First-principles data

DFT-HSE06 predicts that LiLu2NbO6 [P21/c] (+1.6% biaxial strain in the (010) plane, other dimensions held) has a mean nearest-neighbour distance of 2.030 Å, a minimum first-shell distance around Lu of 2.187 Å and a maximum distance from Lu to its first-shell neighbors of 2.792 Å.

DFT-r2SCAN predicts that GaAlBP3 [Cm] has a bulk modulus B of 106 GPa.

MS1 predicts that InAl5P2As4 [P3m1] (at 1 GPa) has a hole conductivity effective mass (directional harmonic mean) of 0.292 m0.

rSCAN gives RbBaCl3 [P4/mbm] (remark: doubtful) a hole conductivity effective mass (directional harmonic mean) of 2.699 m0.

PET-OMAD-S (machine-learned potential) gives Nb8Al [I4/mmm] (on the lattice of Nb8In) a G_Hill of 15.91 GPa, an E_VRH of 45.86 GPa, an elastic constant C11 of 140.2 GPa, an elastic constant C12 of 132.4 GPa, an elastic constant C13 of 113.3 GPa and an elastic constant C33 of 177.0 GPa.

HSE12 predicts that Cu4Si [I4/m] (+0.5% uniaxial strain along [110]) has a mean density of states in a window of roughly ±0.2 eV centred on EF of 0.162 states/eV per atom.

r2SCAN+rVV10 predicts that MoRu3Ni2 [Amm2] (+2% uniaxial strain along [100]) has a mean density of states in a window of roughly ±0.2 eV centred on EF of 1.012 states/eV per atom, an elastic strain energy of 6.712 meV per atom and a uniaxial stress (tension positive) of 8.424 GPa.

DFT-PBEsol gives Y3PdAg2 [P4/mmm] (on the lattice of Y3PdZn2) a mean density of states in a window of roughly ±0.2 eV centred on EF of 0.733 states/eV per atom.

DFT-HSE06 predicts that CoIr2Pd3 [R32] (on the lattice of CoNi2Pd3) has a calculated band-gap energy of 0.0 eV.

DFT-PBEsol predicts that Fe4Ni3 [I4/mmm] (-1.2% uniaxial strain along [001]) has a net magnetization of 1.6 Bohr magnetons per atom.

SevenNet-l3i5 (machine-learned potential) gives Fe2CoNi8 [C2/m] (remark: without LO-TO splitting) a highest-frequency Γ mode without LO–TO splitting of 259 1/cm.

PET-MAD-S 1.6 (machine-learned potential) predicts that MgLaAgGa2 [I-4m2] has a bulk modulus B of 67 GPa.

DFT-PBEsol predicts that CrFe6Ge6 [P6/mmm] has a mean density of states in a window of roughly ±0.4 eV centred on EF of 0.896 states/eV per atom, a near-EF spin polarization of -26.26 % and a highest spin moment of any atom of 2.977 μ_B.

DFT-PBEsol predicts that PbSn2HgSe4 [Cmmm] has a mean density of states in a window of roughly ±0.2 eV centred on EF of 0.168 states/eV per atom.

DFT-HSE06 gives BaAgP [P63/mmc] a calculated band-gap energy of 0.6 eV.

PET-OMat-S (machine-learned potential) predicts that CoCuAs [P4/nmm] has a cell volume per atom of 13 A^3/atom.

PBEsol+DMFT predicts that KCaNb2O6 [Cmmm] (+4.5% shear strain between [010] and [001]) has a max. long-lived d moment (PM state) of 0.124 μ_B, a maximum instantaneous local moment of a d shell of 1.420 μ_B and a m*/m_band of 1.141.

r2SCAN+rVV10 predicts that hexagonal SrNiO3 [P63/mmc] (+3% uniaxial strain along [1-100], other dimensions held) has an elastic strain energy of 6.135 meV per atom and a uniaxial stress (tension positive) of 5.381 GPa.

DFT-HSE06 gives Mn3FeCo2Ni6 [Pmm2] (+1% biaxial strain in the (001) plane) a mean density of states in a window of roughly ±0.4 eV centred on EF of 0.364 states/eV per atom, a near-EF spin polarization of -50.68 % and a highest spin moment of any atom of 3.759 μ_B.

DFT-r2SCAN gives MgIn2SiSe6 [R-3] a formation energy from the elements of -0.6 eV atom⁻¹.

DFT-r2SCAN gives Cu4InSn2Sb [I4/mmm] a density of 7.735 g/cm^3, a mean nearest-neighbour distance of 2.684 Å, an a of 5.393 Å, a lattice constant c of 10.75 Å and an average nearest-neighbor distance at the 6-coordinate Cu site of 2.693 Å.

DFT-PBEsol gives Cr4AgHgSe8 [F-43m] (spins parallel) an a of 10.60 Å, a density of 6.404 g/cm^3 and a mean nearest-neighbour distance of 2.508 Å.

DFT-PBEsol predicts that Sn3Si3C4Ge2 [Cm] (+1.6% biaxial strain in the (001) plane, other dimensions held) has a mean density of states in a window of roughly ±0.4 eV centred on EF of 0.187 states/eV per atom, an elastic strain energy of 5.807 meV per atom and an average of the two in-plane principal stresses (tension taken as positive) of 3.493 GPa.

DFT-r2SCAN gives SrFe2Se6 [P-31m] (at 0.5 GPa) a net magnetization of 0.6 Bohr magnetons per atom.

DFT-HSE06 predicts that TiV2C2 [Immm] has a bulk modulus B of 225 GPa.

HSE06+D3 gives C4H2N4S4 [C2/c] (at 3 GPa) a maximum distance from H to its first-shell neighbors of 1.082 Å and a volume strain εV of -16.15 %.

DFT-HSE06 gives Cr4CoRh [F-43m] a mean density of states in a window of roughly ±0.2 eV centred on EF of 0.389 states/eV per atom.

SevenNet-0 (machine-learned potential) gives Ba4Sn3O10 [I4/mmm] a formation energy from the elements of -2.3 eV atom⁻¹.

DFT-HSE06 gives Ca2Ag [P-62m] (remark: doubtful) a mean density of states in a window of roughly ±0.2 eV centred on EF of 0.431 states/eV per atom.

PET-OMat-S (machine-learned potential) gives Ga5AlAs4Sb2 [P3m1] (+1.2% biaxial strain in the (0001) plane) a cell volume per atom of 26 A^3/atom.

HSE03 gives TaCoSe5 [Cmcm] a calculated band-gap energy of 0.0 eV.

PBEsol+U predicts that BaPt4Ag [F-43m] has a calculated band-gap energy of 0.0 eV.